Simulation summary

Formula	System	Functional	Remark	Result
gaseous diethylamine (HNEt2)	C atom (bonded to 3 H and C; one of 2 alike), molecule in vacuo	r²SCAN on r²SCAN+rVV10 geometries	-	initial-state Bader charge of C (no core hole) 0.00 e; QTAIM charge of C in the presence of the core hole, including the hole's charge -1.12 e
Mo(110)-(2×1) with 0.5 ML of O in threefold hollow sites	C atom (in C4H9S; bonded to 2 H and 2 C; one of 2 alike) of reacted BuSH (split into C4H9S (on Mo) and H (on Mo)), coverage = 0.89/nm2	r²SCAN on r²SCAN+rVV10 geometries	other products may be lower; the hole is probably overscreened in this small cell	QTAIM charge of C in the presence of the core hole, including the hole's charge -1.06 e; extra electrons in the adsorbate's Bader volumes with the core hole relative to the ground state (overestimate of charge transfer) 0.36
gaseous cyclopentadiene (CpH)	C atom (bonded to H and 2 C; C-C 1.35 to 1.46 Å; one of 2 alike), molecule in vacuo	r²SCAN on r²SCAN+rVV10 geometries	-	initial-state Bader charge of C (no core hole) -0.14 e; QTAIM charge of C in the presence of the core hole, including the hole's charge -1.21 e
gaseous tetramethylethylenediamine (tmeda)	C atom (bonded to 3 H and N; one of 4 alike), molecule in vacuo	r²SCAN on r²SCAN+rVV10 geometries	-	initial-state Bader charge of C (no core hole) 0.39 e; QTAIM charge of C in the presence of the core hole, including the hole's charge -0.75 e
amorphous Al2O3 with 7.2 OH per nm²	C atom (bonded to 2 H, C and Ru) of intact adsorbed RuCpEt(CO)2, coverage 0.90 per nm²	r²SCAN on r²SCAN+rVV10 geometries	one small patch, and a learned potential made the glass; the surface is metastable, as it has a lower form	initial-state Bader charge of C (no core hole) -0.14 e; QTAIM charge of C in the presence of the core hole, including the hole's charge -1.09 e; extra electrons in the adsorbate's Bader volumes with the core hole relative to the ground state (overestimate of charge transfer) 0.07
amorphous SiO2 with 4.1 Si-CH3 per nm²	C atom (in C5H10O2; bonded to 4 C) of reacted tBuCOOH (turned into C6H13O2 (with CH3 from the slab, on Si)), coverage 0.69 per nm²	r²SCAN on r²SCAN+rVV10 geometries	one small patch, and a learned potential made the glass; other products may be lower	initial-state Bader charge of C (no core hole) 0.09 e; QTAIM charge of C in the presence of the core hole, including the hole's charge -0.97 e; extra electrons in the adsorbate's Bader volumes with the core hole relative to the ground state (overestimate of charge transfer) 0.20
bare, unpassivated (101̄0) AlN	C atom (bonded to 3 H and N; C-N 1.50 Å; one of 4 alike) of intact adsorbed SiH(NMe2)3, coverage = 1.08/nm2	r²SCAN on r²SCAN+rVV10 geometries	at best metastable, as a reacted form is lower	initial-state Bader charge of C (no core hole) 0.21 e; QTAIM charge of C in the presence of the core hole, including the hole's charge -0.82 e; extra electrons in the adsorbate's Bader volumes with the core hole relative to the ground state (overestimate of charge transfer) 0.15
pristine (1̄11) facet of m-HfO₂	C atom (bonded to H, N and C; one of 2 alike) of intact adsorbed pyridine, coverage = 0.76/nm2	r²SCAN on r²SCAN+rVV10 geometries	-	initial-state Bader charge of C (no core hole) 0.49 e; QTAIM charge of C in the presence of the core hole, including the hole's charge -0.72 e; extra electrons in the adsorbate's Bader volumes with the core hole relative to the ground state (overestimate of charge transfer) 0.17; full span of initial-state C 1s XPS shifts within the set of like atoms (highest − lowest) 0.06 eV
bare TiN(100)	C atom (bonded to 3 H and Si; one of 3 alike) of intact adsorbed SiHMe3, coverage 0.86 per nm²	r²SCAN on r²SCAN+rVV10 geometries	the hole is probably overscreened in this small cell	QTAIM charge of C in the presence of the core hole, including the hole's charge -1.49 e; extra electrons in the adsorbate's Bader volumes with the core hole relative to the ground state (overestimate of charge transfer) 0.55
4H-SiC	vacancy-H pair (V_Si–Hᵢ), 4H phase, q = -3, Si lattice site with 4 Si–C distances of 1.88–1.89 Å	DFT (r2SCAN)	-	Bader effective charge of an individual C atom at a distance of 1.5 Å from the defect center -2.23 e; Bader effective charge of an individual C atom at a distance of 2.2 Å from the defect center -2.64 e; q_Bader(C) averaged over 2 atoms 2.3 Å from the defect center -2.65 e; q_Bader(Si) averaged over 3 atoms 2.7 Å from the defect center 2.74 e; Bader effective charge of an individual C atom at a distance of 3.0 Å from the defect center -2.73 e; q_Bader(Si) averaged over 5 atoms 3.1 Å from the defect center 2.74 e
bare W(110)	C atom (bonded to O and Mo; one of 3 alike) of intact adsorbed Mo(CO)6, coverage 0.88 per nm²	r²SCAN on r²SCAN+rVV10 geometries	at best metastable, as a reacted form is lower	initial-state Bader charge of C (no core hole) 0.94 e; QTAIM charge of C in the presence of the core hole, including the hole's charge 0.30 e; extra electrons in the adsorbate's Bader volumes with the core hole relative to the ground state (overestimate of charge transfer) 0.97
bare diamond(100), with symmetric dimers (2×1)	surface C atom (bonded to 4 C; 1.5 Å below the surface's top heavy atom; one of 8 alike)	r²SCAN on r²SCAN+rVV10 geometries	-	initial-state Bader charge of C (no core hole) 0.00 e; QTAIM charge of C in the presence of the core hole, including the hole's charge -0.90 e
bare NiAl(110)	C atom (bonded to 3 H and Si; one of 2 alike) of intact adsorbed SiMe2(NMe2)2, coverage 1.08 per nm²	r²SCAN on r²SCAN+rVV10 geometries	the hole is probably overscreened in this small cell	QTAIM charge of C in the presence of the core hole, including the hole's charge -1.46 e; extra electrons in the adsorbate's Bader volumes with the core hole relative to the ground state (overestimate of charge transfer) 0.40
bare Ge(100) slab with p(2×2) dimer buckling	C atom (bonded to 3 H and O) of intact adsorbed MeOH, coverage = 0.78/nm2	r²SCAN on r²SCAN+rVV10 geometries	less sure, as electrons probably drifted into a level that the hole pulls down	QTAIM charge of C in the presence of the core hole, including the hole's charge -0.64 e; extra electrons in the adsorbate's Bader volumes with the core hole relative to the ground state (overestimate of charge transfer) 0.23
bare RuAl(110)	C atom (bonded to 3 H and N; one of 2 alike) of intact adsorbed SiH3(NMe2), coverage 1.00 per nm²	r²SCAN on r²SCAN+rVV10 geometries	at best metastable, as a reacted form is lower	initial-state Bader charge of C (no core hole) 0.27 e; QTAIM charge of C in the presence of the core hole, including the hole's charge -0.81 e; extra electrons in the adsorbate's Bader volumes with the core hole relative to the ground state (overestimate of charge transfer) 0.38
bare CoSi₂(111) slab whose topmost trilayer is Si–Co–Si	C atom (in C4F5; bonded to F and 2 C) of reacted hexafluorobutadiene (split into C4F5 (on Co and Si) and F (on Si)), coverage = 0.91/nm2	r²SCAN on r²SCAN+rVV10 geometries	other products may be lower	initial-state Bader charge of C (no core hole) 0.37 e; QTAIM charge of C in the presence of the core hole, including the hole's charge -0.52 e; extra electrons in the adsorbate's Bader volumes with the core hole relative to the ground state (overestimate of charge transfer) 0.77
Ru(0001) surface with a 1/4 ML p(2×2) oxygen adlayer in hcp hollow sites	C atom (bonded to 2 H and C, and to Ru of the surface; one of 2 alike) of intact adsorbed C2H4, coverage = 0.99/nm2	r²SCAN on r²SCAN+rVV10 geometries	-	initial-state Bader charge of C (no core hole) -0.18 e; QTAIM charge of C in the presence of the core hole, including the hole's charge -1.23 e; extra electrons in the adsorbate's Bader volumes with the core hole relative to the ground state (overestimate of charge transfer) 0.73
gaseous tetrahydrofuran (THF)	C atom (bonded to 2 H and 2 C; one of 2 alike), molecule in vacuo	r²SCAN on r²SCAN+rVV10 geometries	-	initial-state Bader charge of C (no core hole) 0.01 e; QTAIM charge of C in the presence of the core hole, including the hole's charge -1.10 e
Si(100)-(2×1) with one OH and one H coadsorbed on each dimer in a non-alternating arrangement along the row	C atom (in a molecule with no bond to the surface; bonded to H and 2 O) of intact adsorbed HCOOH, coverage = 0.85/nm2	r²SCAN on r²SCAN+rVV10 geometries	at best metastable, as a reacted form is lower	initial-state Bader charge of C (no core hole) 1.69 e
adsorbate-free Co(0001)	C atom (in C5H5; bonded to H and 2 C, and to Co of the surface; one of 5 alike) of reacted MgCp2 (split into C5H5Mg (on Co) and C5H5 (on Co)), coverage = 1.19/nm2	r²SCAN on r²SCAN+rVV10 geometries	other products may be lower	initial-state Bader charge of C (no core hole) -0.15 e; QTAIM charge of C in the presence of the core hole, including the hole's charge -1.21 e; extra electrons in the adsorbate's Bader volumes with the core hole relative to the ground state (overestimate of charge transfer) 0.82; full span of initial-state C 1s XPS shifts within the set of like atoms (highest − lowest) 0.39 eV
Si0.5Ge0.5(100)-(2×1), with one H on each dimer atom	C atom (in C2H6Ga; bonded to 3 H and Ga; one of 2 alike) of reacted GaMe3 (split into C2H6Ga (on Ge) and CH3 (on Si)), coverage 0.82 per nm²	r²SCAN on r²SCAN+rVV10 geometries	one random arrangement of the alloy; other products may be lower	initial-state Bader charge of C (no core hole) -0.44 e; QTAIM charge of C in the presence of the core hole, including the hole's charge -1.23 e; extra electrons in the adsorbate's Bader volumes with the core hole relative to the ground state (overestimate of charge transfer) 0.33
bare, unpassivated (101̄0) GaN	C atom (in C5H7O2; bonded to 3 H and C; one of 2 alike) of reacted acetylacetone (enol) (split into C5H7O2 (on Ga) and H (on N)), coverage = 1.01/nm2	r²SCAN on r²SCAN+rVV10 geometries	other products may be lower	initial-state Bader charge of C (no core hole) -0.01 e; QTAIM charge of C in the presence of the core hole, including the hole's charge -1.11 e; extra electrons in the adsorbate's Bader volumes with the core hole relative to the ground state (overestimate of charge transfer) 0.15
gaseous (3-dimethylaminopropyl)dimethylindium (InMe2(dmp))	C atom (bonded to 2 H and 2 C), isolated molecule	r²SCAN on r²SCAN+rVV10 geometries	-	initial-state Bader charge of C (no core hole) 0.09 e; QTAIM charge of C in the presence of the core hole, including the hole's charge -1.07 e
Ir(111) surface with a 1/4 ML (2×2) oxygen overlayer in fcc hollow sites	C atom (bonded to 3 H and N; C-N 1.36 Å; one of 2 alike) of intact adsorbed HfCp(NMe2)3, coverage = 0.98/nm2	r²SCAN on r²SCAN+rVV10 geometries	-	initial-state Bader charge of C (no core hole) 0.50 e; QTAIM charge of C in the presence of the core hole, including the hole's charge -0.67 e; extra electrons in the adsorbate's Bader volumes with the core hole relative to the ground state (overestimate of charge transfer) 0.72; full span of initial-state C 1s XPS shifts within the set of like atoms (highest − lowest) 0.09 eV
bare, unpassivated (100) MgO	C atom (bonded to 3 H and Si; one of 3 alike) of intact adsorbed SiMe3(NMe2), coverage = 0.71/nm2	r²SCAN on r²SCAN+rVV10 geometries	-	initial-state Bader charge of C (no core hole) -0.68 e; QTAIM charge of C in the presence of the core hole, including the hole's charge -1.40 e; extra electrons in the adsorbate's Bader volumes with the core hole relative to the ground state (overestimate of charge transfer) 0.10; full span of initial-state C 1s XPS shifts within the set of like atoms (highest − lowest) 0.07 eV
bare cubic TaN(100), distorted	C atom (in C3H10NSi; bonded to 3 H and Si; one of 2 alike) of reacted SiMe3(NHSiMe3) (split into C3H10NSi (on Ta) and C3H9Si (on Ta)), coverage 0.65 per nm²	r²SCAN on r²SCAN+rVV10 geometries	the thin slab distorts; the surface is metastable, as it has a lower form; other products may be lower; the hole is probably overscreened in this small cell; a charge-transfer final state, so the main line may lie higher	QTAIM charge of C in the presence of the core hole, including the hole's charge -1.42 e; extra electrons in the adsorbate's Bader volumes with the core hole relative to the ground state (overestimate of charge transfer) 0.55
OH-terminated anatase TiO₂(001) (4.7 terminal OH nm⁻²)	C atom (in C4H12N, which has no bond to the surface; bonded to 2 H, N and C) of reacted BuNH2 (turned into C4H12N (with H from the slab, with no bond to the surface)), coverage = 0.78/nm2	r²SCAN on r²SCAN+rVV10 geometries	the real surface's full reconstruction is left out; other products may be lower	initial-state Bader charge of C (no core hole) 0.30 e; QTAIM charge of C in the presence of the core hole, including the hole's charge -0.74 e; extra electrons in the adsorbate's Bader volumes with the core hole relative to the ground state (overestimate of charge transfer) 0.09
β-Si3N4(0001) with 6.0 NH2 and 6.0 NH per nm²	C atom (in C12H30HfN3; bonded to 3 H and C; one of 6 alike) of the adsorbed product of the step N-H* + Hf(NEt2)4 → N-Hf(NEt2)3* + HNEt2, coverage 0.67 per nm²	r²SCAN on r²SCAN+rVV10 geometries	the product may have lower forms	initial-state Bader charge of C (no core hole) -0.02 e; QTAIM charge of C in the presence of the core hole, including the hole's charge -1.10 e; extra electrons in the adsorbate's Bader volumes with the core hole relative to the ground state (overestimate of charge transfer) 0.12; full span of initial-state C 1s XPS shifts within the set of like atoms (highest − lowest) 0.31 eV
pristine C54 TiSi₂(001)	C atom (bonded to O and W, and to Ti of the surface) of intact adsorbed W(CO)6, coverage = 0.64/nm2	r²SCAN on r²SCAN+rVV10 geometries	the thin slab distorts; the surface is metastable, as it has a lower form; at best metastable, as a reacted form is lower	initial-state Bader charge of C (no core hole) 0.53 e; QTAIM charge of C in the presence of the core hole, including the hole's charge -0.10 e; extra electrons in the adsorbate's Bader volumes with the core hole relative to the ground state (overestimate of charge transfer) 0.83
TiN(001)/a-SiO₂/TiN(001) stack with 1.7 extra O atoms per nm²	added C atom (bonded to 3 Si at 1.74 to 1.81 Å; 2.7 Å into the amorphous SiO2 from the electrode's outer plane) at C on O's site (2.7 Å into the amorphous SiO2 from the electrode's outer plane) in a stack	DFT (r2SCAN)	one small model of the interface; atoms move off their sites	ground-state atoms-in-molecules (AIM) charge on C -2.82 e; on-site electron population difference, core-hole state minus ground state, in bands within ~1 eV of EF -0.01
bare WC(0001), ending in W	surface C atom (bonded to 6 W; 1.4 Å below the surface's top heavy atom; one of 12 alike)	r²SCAN on r²SCAN+rVV10 geometries	-	initial-state Bader charge of C (no core hole) -1.40 e; QTAIM charge of C in the presence of the core hole, including the hole's charge -1.51 e
gaseous (2,4-dimethylpentadienyl)(ethylcyclopentadienyl)ruthenium (Ru(EtCp)(dmpd))	C atom (bonded to 2 H, C and Ru; one of 2 alike), molecule in vacuo	r²SCAN on r²SCAN+rVV10 geometries	-	initial-state Bader charge of C (no core hole) -0.09 e; QTAIM charge of C in the presence of the core hole, including the hole's charge -1.17 e